Calculated properties

Within r²SCAN+U, Li3Ni4O8 (P-1) (remark: the magnetic order is undecided) is found to have a magnetization M of 0.07 μ_B/atom.
rubidium sodium zirconium fluoride (RbNaZrF<sub>6</sub>) (C2/m) was studied in r²SCAN0, where its theoretical minimum direct band gap equals 9.66 eV, its mass density equals 4.19 g cm⁻³ and its energy relative to competing phases equals 34 meV/atom.